Calculations on methylsilane adsorbed on methylated amorphous SiO$_{2}$ with 2.8 Si-CH$_{3}$/nm² and 1.4 OH/nm² (model of SiOCH) (1.45 nm² cell) with transition-state theory on optB88-vdW//r2SCAN+rVV10 (remark: not checked against measurements; one patch of a glass that a learned potential made; the slab may have a lower form) yield an Arrhenius activation energy for molecular desorption (250 °C) of 0.46 eV, a log10 of the rate coefficient for molecular desorption in s⁻¹ at 150 °C of 9.5, a log10 of the rate coefficient for molecular desorption in s⁻¹ at 250 °C of 10.5, a log10 of the rate coefficient for molecular desorption in s⁻¹ at 350 °C of 11.2 and a log10 of the rate coefficient for molecular desorption in s⁻¹ at 450 °C of 11.7.